{"compound": "BaLaAgTe2S", "space_group": "No. 63", "method": "r2SCAN+rVV10", "Vzz at the S nucleus [×10²¹ V/m²]": 5.91, "S quadrupolar asymmetry parameter ηQ": 0.74, "modulus of the sulfur nuclear quadrupole coupling e²Qq/h [MHz]": 9.91, "highest nuclear quadrupole resonance frequency of sulfur [MHz]": 5.38}
{"compound": "silver vanadium selenide Ag3VSe4", "space_group": "No. 31", "method": "r2SCAN+rVV10", "Vzz at the V nucleus [×10²¹ V/m²]": 0.41, "V quadrupolar asymmetry parameter ηQ": 0.33, "modulus of the vanadium nuclear quadrupole coupling e²Qq/h [MHz]": 0.511, "highest nuclear quadrupole resonance frequency of vanadium [MHz]": 0.108}
{"compound": "intermetallic Ca2Ir3AuGa4", "space_group": "No. 115", "method": "r2SCAN meta-GGA", "Vzz at the Ca nucleus [×10²¹ V/m²]": 1.84, "Ca quadrupolar asymmetry parameter ηQ": 0.27, "modulus of the calcium nuclear quadrupole coupling e²Qq/h [MHz]": 1.82, "highest nuclear quadrupole resonance frequency of calcium [MHz]": 0.386}
{"compound": "intermetallic Mg2Pd9Bi", "space_group": "No. 123", "method": "r2SCAN meta-GGA", "Vzz at the Mg nucleus [×10²¹ V/m²]": 0.06, "Mg quadrupolar asymmetry parameter ηQ": 0.00, "modulus of the magnesium nuclear quadrupole coupling e²Qq/h [MHz]": 0.294, "highest nuclear quadrupole resonance frequency of magnesium [MHz]": 0.088, "Vzz at the Bi nucleus [×10²¹ V/m²]": 6.10, "Bi quadrupolar asymmetry parameter ηQ": 0.00}
{"compound": "SrMgCuGe2", "space_group": "I-4m2", "method": "r2SCAN meta-GGA", "Vzz at the Sr nucleus [×10²¹ V/m²]": 2.00, "Sr quadrupolar asymmetry parameter ηQ": 0.00, "modulus of the strontium nuclear quadrupole coupling e²Qq/h [MHz]": 14.7, "highest nuclear quadrupole resonance frequency of strontium [MHz]": 2.46, "Vzz at the Mg nucleus [×10²¹ V/m²]": -0.77, "Mg quadrupolar asymmetry parameter ηQ": 0.00}
{"compound": "Ti3RhIr2Ga3", "space_group": "P-62m", "method": "r2SCAN meta-GGA", "Vzz at the Ga nucleus [×10²¹ V/m²]": 8.18, "Ga quadrupolar asymmetry parameter ηQ": 0.04, "modulus of the gallium nuclear quadrupole coupling e²Qq/h [MHz]": 33.8, "highest nuclear quadrupole resonance frequency of gallium [MHz]": 16.9}
{"compound": "lanthanum gallium niobium oxide La6Ga11NbO28", "space_group": "No. 5", "method": "r2SCAN meta-GGA", "Vzz at the Nb nucleus [×10²¹ V/m²]": -5.20, "Nb quadrupolar asymmetry parameter ηQ": 0.17, "modulus of the niobium nuclear quadrupole coupling e²Qq/h [MHz]": 40.2, "highest nuclear quadrupole resonance frequency of niobium [MHz]": 6.69}
{"compound": "La4CTe2S", "space_group": "No. 10", "method": "r2SCAN+rVV10", "Vzz at the C nucleus [×10²¹ V/m²]": 0.19, "C quadrupolar asymmetry parameter ηQ": 0.40, "Vzz at the S nucleus [×10²¹ V/m²]": -0.49, "S quadrupolar asymmetry parameter ηQ": 0.38, "modulus of the sulfur nuclear quadrupole coupling e²Qq/h [MHz]": 0.819, "highest nuclear quadrupole resonance frequency of sulfur [MHz]": 0.420}